First-principles data

## β-Si3N4(0001) surface with 6.0 NH2/nm² and 6.0 NH/nm², reaction N-H* + Al(iBu)3 → N-Al(iBu)2* + isobutane (first ligand exchange), lateral cell size 1.50 nm²
HSE06-D3(BJ)//r2SCAN+rVV10 results
remark: r2SCAN+rVV10 missed its lab check on barriers
forward barrier from the adsorbed state: 1.33 eV
E(TS) − E(separated reactants): -0.53 eV
backward activation energy from the adsorbed product complex: 1.43 eV
overall energy barrier including desorption (largest rise from any state to a subsequent one): 1.33 eV

## anatase TiO2 (I41/amd), Y on Ti's site next to interstitial H, charge +1, spin 1/2, about Cs symmetry, nucleus: Y with 6 O at 2.14 to 2.34 Å, part of the defect, 2.34 Å from the atom with the most spin
hybrid DFT (HSE06) results
remark: a lower, rearranged state exists; the isotropic part lacks core polarization
smallest-magnitude principal component of A(⁸⁹Y): 3.91 MHz
yttrium-89 principal hyperfine coupling of intermediate magnitude: 5.00 MHz
largest-magnitude principal value of the ⁸⁹Y hyperfine tensor: 5.52 MHz

## individual Mg atom on the (111) surface of Pt
r2SCAN+rVV10 results
remark: the program warned about an electronic state
distance to the closest Pt atom at the transition state for the easiest surface hop: 2.47 Å
adatom height at the transition state of the easiest hop, relative to the clean surface's outermost atom: 1.97 Å
Bader charge at the saddle point of the lowest-barrier hop: 1.46 e
magnitude of the Hirshfeld atomic spin population N↑ − N↓ of the adatom at the easiest hop's saddle point: 0.00 Bohr magnetons

## O/Ru(0001) at θ = 1/4 ML, hcp hollow sites, (2×2), band of the antisymmetric N-C stretch of CH3 bonded to N (mixed with the rock of CH3 bonded to N; the higher in wavenumber of 2 such; 2 modes per cell) at the reacting site after the step Hf(NMe2)4 → Hf(NMe2)3* + NMe2*, A_cell = 1.0 nm²
rev-vdW-DF2 results
remark: not checked against measurements; the product may have lower forms
infrared intensity per cell for polarization perpendicular to the surface: 5.8 km/mol

## a free-standing (211) film of 2 cation layers cut from antipolar orthorhombic (Pbca) HfO2, indexed on a 10.0 × 5.2 × 5.0 Å cell, bare
r2SCAN+rVV10 results
remark: not checked against measurements; it may have no barrier to the lower form; only metastable
surface energy per unit area (mean of both faces): 1.62 J m-2
E − E(bulk monoclinic P21/c): 1155.6 meV per cation
E − E_min (E_min: lowest energy found for this film): 42 meV per cation
size of the vacuum-level shift from one face to the other: 0.00 eV

## α-cristobalite SiO2(101) with a single-silanol density of 4.9 nm⁻², band of the antisymmetric N-C stretch of CH3 bonded to N (the highest in wavenumber of 3 such; one mode per cell) at the reacting site after the step Hf-O-H* + SiH(NMe2)3 → Hf-O-SiH(NMe2)2* + HNMe2 (earlier: HfCl4 binds at O-H and loses Cl as HCl, then H2O replaces the grafted group's Cl with OH, releasing HCl (three times)), A_cell = 1.6 nm²
DFT (PBEsol) results
remark: such values missed their lab check in r2SCAN+rVV10; the product may have lower forms
harmonic frequency ω: 1204 1/cm

## near-interface Si dangling bond (back-bonds: 2 Si, 1 O) + S, HfO2/SiO2/Si(001), 0.5 Å from the bottom SiO2/Si(001) interface (interface 4), on the Si side
hybrid DFT (HSE06) results
remark: one site in one model; a lower structure may be missing; the passivant also bonds to other atoms; its rebonding leaves an atom further out short of a bond; its depth differs with its charge; this method missed its lab check
(0/-1) charge transition level above the Si VBM: 0.29 eV

## substitutional Ni at the Σ5(210)[001] symmetric tilt grain boundary in fcc Cu, Ni at one atom per 0.14 nm² of GB, loading along the GB normal at 0 K, no Poisson relaxation, 30-site bicrystal cell, narrowest dimension 3.6 Å, GB separation 12 Å, strain from clean bicrystal length L0, σ > 0 in tension
DFT (r2SCAN) results
remark: the boundary hardly binds this guest, so it's unlikely to reach this coverage
normal stress at 0% strain: 1.3 GPa
normal stress at 3% strain: 6.6 GPa
normal stress at 6% strain: 10.8 GPa
normal stress at 9% strain: 14.0 GPa
normal stress at 12% strain: 16.4 GPa
normal stress at 15% strain: 18.3 GPa

## Zr(C2H4)CpCl2 adsorbed on Al-terminated D023-ZrAl3(110)
rev-vdW-DF2 results
total net Bader charge summed over the adsorbate atoms: -1.76 e
Δφ on adsorption at 2.45 nm² per adsorbate: -0.21 eV
highest harmonic wavenumber of the adsorbate: 3171 1/cm

## gas-phase ligand exchange between Ta(C2H5)(CH3)3Cl and Zn(C2H5)2 to form Ta(C2H5)2(CH3)3 and Zn(C2H5)Cl
r2SCAN-D4//ωB97X-D3(BJ) results
remark: not checked against measurements
ΔH of reaction at 298 K: 26.6 kJ/mol

## TS3, Si-Ge scission of SiH(OH)2-GeH3 (SiGe cluster) by OH⁻ + N(CH3)4⁺, aqueous, 3 further explicit waters, etchant at 1 mol/L, its parts already together, associative path; at this point: H transfer
ωB97M-V/SMD//B3LYP-D4 results
charge of the central Si in Knizia's intrinsic atomic orbital scheme: 1.65 e
net atomic charge of the leaving Ge from IAO population analysis: -0.10 e

## alpha-aluminium oxide (R-3c), gallium–fluorine defect pair (Ga_Al–F_O), charge 0, spin 1/2, about C1 symmetry, nucleus: O with 3 Al at 1.82 to 1.94 Å and 1 Ga at 2.21 Å, 2.21 Å from the atom with the most spin
r2SCAN on HSE06 geometries results
remark: this charge is never the stable one
¹⁷O quadrupolar coupling constant CQ: 2.34 MHz
local spin population from Voronoi analysis: 0.054 electrons

## pristine AlN(10-10), ordered monolayer of the alcohol C8H18O (R-OH → RO* + H*, R = octyl, H* on a surface anion)
r2SCAN+rVV10 on rev-vdW-DF2 geometries results
remark: this kind of calculation missed its lab check
energetically most favorable coverage on a per-molecule basis (out of 2.59, 3.24 and 4.32): 2.59 molecules/nm²

## isolated Ag adatom at the A step of stepped Rh(111) (square microfacet)
r2SCAN+rVV10 results
remark: the slab's magnetism may be an artefact
energy change for attachment to the step from the lower terrace, relative to the terrace site: -0.696 eV

## single Mg adatom on a bare wurtzite ZnO (10-10) slab
transition-state theory on HSE06//r2SCAN+rVV10 with r2SCAN+rVV10's prefactor results
remark: the same calculation in r2SCAN+rVV10 missed its lab check on barriers; the adatom is metastable, as it's lower once it enters or rearranges the surface
hopping rate per path in the easiest direction at 25 °C: 5.7e+10 s⁻¹
hopping rate per path in the easiest direction at 100 °C: 1.4e+11 s⁻¹

## heavily O-doped 4H-SiC (P6_3mc) with 2.78% substitution on the Si sublattice (1.3×10²¹ cm⁻³), neutral dopants in a periodic supercell, hexagonal site with 4 C neighbours, lattice fixed at the undoped host's r2SCAN values, site symmetry m, without spin-orbit coupling
HSE06 on r2SCAN geometries results
remark: not checked against measurements; another form is close in energy, and other methods may prefer it; other states lie between the host-like edges
calculated doping-induced band gap change between the host-like band edges: 0.157 eV
calculated bandgap from the top of the filled bands to the bottom of the empty bands in the doped cell, on the sampled k-mesh: 1.051 eV

## wurtzite gallium(III) nitride (P63mc), beryllium–boron defect pair (Be_i–B_Ga), charge 0, C1 but nearly Cs symmetry, local vibrational mode: the 6th highest of 13, mostly of atoms other than the defect's B and Be
DFT (r2SCAN) results
remark: may lie within the host's longitudinal optical band
harmonic frequency ω: 773 1/cm
harmonic vibrational frequency with the defect's ¹¹B replaced by ¹⁰B: 774 1/cm

## uncovered (111) face of nickel, band of the symmetric Ni-Mo stretch of Mo bonded to Cl, three Ni and two O (mixed with the motion of the slab's own bonds; one mode per cell) at the reacting site after the step MoO2Cl2 → MoO2Cl* + Cl*, A_cell = 0.8 nm²
r2SCAN+rVV10 results
remark: not checked against measurements; the product may have lower forms
infrared intensity per cell for polarization perpendicular to the surface: 0.3 km/mol

## V(N(CH3)2)4 + CH3 → V(CH3NCH2)(N(CH3)2)3 + CH4 in the gas phase
ωB97X-D3(BJ) results
remark: a ground state's spin is unsure
Hirshfeld stockholder charge on the first product's vanadium atom: 0.36 e

## HfZrO4 (Pc), Al on Zr's site next to Ta on Hf's site, polar orthorhombic phase, Hf and Zr in alternate (001) planes, charge +1, spin 1/2, about C1 symmetry, nucleus: Hf with 7 O at 2.01 to 2.32 Å, 2.32 Å from the atom with the most spin
PBEsol on HSE06 geometries results
remark: a lower, rearranged state exists
local spin population from Voronoi analysis: -0.006 electrons

## a parallel bilayer of MoSi2N4 sliding from AbBcBbA BcCaCcB to AbBcBbA CaAbAaC stacking, at -2% biaxial strain, sites lettered from the bottom, anions in capitals
r2SCAN+rVV10 results
remark: this method missed its lab check
FK-model width of a shear domain boundary: 7.74 nm

## Si(111), with one OH on each top Si atom, etch step (*Si)3Si(OH) + HCl(g) → (*Si)2SiCl(OH) + *SiH (HCl breaking the Si-Si back bond), 1.15 nm² cell
transition-state theory on HSE06-D3(BJ)//r2SCAN+rVV10 with a ωB97M-V cluster correction results
remark: r2SCAN+rVV10 missed its lab check on barriers; a higher saddle may lie on the way; a lower path may exist; the saddle covers only a later part of the step
log10 of the forward rate per vacant site (s⁻¹) from the gas at a reactant partial pressure of 1 Torr and 25 °C: -19.0
log10 of the forward rate per vacant site (s⁻¹) from the gas at a reactant partial pressure of 1 Torr and 250 °C: -9.8
log10 of the forward rate per vacant site (s⁻¹) from the gas at a reactant partial pressure of 1 Torr and 600 °C: -4.8
log₁₀[k(25 °C)/s⁻¹] for reaction from the adsorbed complex: -14.8
log₁₀[k(250 °C)/s⁻¹] for reaction from the adsorbed complex: -2.7
log₁₀[k(600 °C)/s⁻¹] for reaction from the adsorbed complex: 3.7

## amorphous Ga-Zn oxide (Ga:Zn = 2:1), O atom (bonded to 2 Ga and 1 Zn; 3.34 Å from the defect) at an O vacancy (charge +2; the missing O was bonded to 3 Ga and 1 Zn; nearest metals Ga at 2.4 Å, Ga at 2.4 Å, Ga at 2.5 Å, Zn at 2.7 Å and Zn at 3.0 Å)
HSE06 on r2SCAN geometries results
remark: such values missed their lab check; a learned potential made the glass; includes a lasting rearrangement of the glass
¹⁷O quadrupolar coupling constant C_Q: 5.38 MHz

## SnF4(001), reaction Sn* + F* + NH3(g) → Sn(NH2)* + HF(g) at a top Sn atom (originally bonded to 6 F), 1.65 nm² cell
HSE06-D3(BJ)//r2SCAN+rVV10 results
remark: not checked against measurements
energy change on ligand uptake: -0.04 eV